{"formula": "Heusler ScPd2Al", "xc": "r2SCAN", "hyperbolic bandwidth [eV]": 0.00, "chroma": 20, "CIE 1976 lightness (L*)": 69, "CIE a*": 18, "CIELAB b*": 8, "plasma energy (minimum over polarisation directions) [eV]": 5.94}
{"formula": "K1 O12 V1 W3", "sg": "P1", "case": "ISPIN = 1", "xc": "r2SCAN", "density [g/cc]": 5.21, "cohesive energy per atom [eV/atom]": 6.10}
{"formula": "RaSrNb2O7", "sg": "Cmc21", "xc": "r2SCAN", "cell volume per atom [Å3/atom]": 15.0}
{"formula": "Sn2 Sr1", "sg": "P6_3/mmc", "xc": "r2SCAN", "total magnetic moment per atom [μB/atom]": 0.00}
{"formula": "Br4 K1 Sb1", "sg": "Pnna", "xc": "HSE06", "calculated Eg (direct) [eV]": 3.65}
{"formula": "N1 Ti1 Zr1", "sg": "Cmmm", "xc": "isotropic Eliashberg theory in PBEsol", "superconducting critical temperature Tc from the isotropic Eliashberg equations [K]": 0.6}
{"formula": "Li2 N2 Tb1", "sg": "I4/mmm", "xc": "r2SCAN", "enthalpy of formation [eV/atom]": -0.70}
{"formula": "BaAg2GeAs", "sg": "I4mm", "xc": "r²SCAN+rVV10", "cell volume per atom [Å3/atom]": 22.8}